Calculated properties

| compound | space group | theory | ΔEf [eV per atom] |
|---|---|---|---|
| tetragonal Mo3Ag | #123 | PET-OMAD-S (machine-learned potential) | 0.40 |